KLaZrTiO$_6$ (No. 10), external pressure of 3 GPa
functional: DFT (PBE)
maximum distance from Zr to its first-shell neighbors: 2.109 Å
change in cell volume: -1.798 %